Formula & Symmetry & Method & Remark & Net magnetic moment [μB per atom] \\
\hline
AgTaO3 & C2/m & r2SCAN+rVV10 & - & 0.00 \\
triclinic C4P2F12 & P-1 & r2SCAN+rVV10 & - & 0.00 \\
monoclinic Mo4O4(PO4)5 & Cc & r2SCAN+U & the magnetic order is undecided & 0.03 \\
trigonal FeGa2F9 & P-3c1 & r2SCAN+rVV10 & - & 0.00 \\
rhombohedral V15SbSi8O56 & R3 & r²SCAN & - & 0.00 \\
cubic ordered Ga0.75Al0.25Sb & P-43m & r2SCAN+rVV10 & - & 0.00 \\
hexagonal Zr4SiC3 & P63/mmc & LDA & - & 0.00 \\
Ag8Hg3Ge4WO16 & P1 & r²SCAN & - & 0.00 \\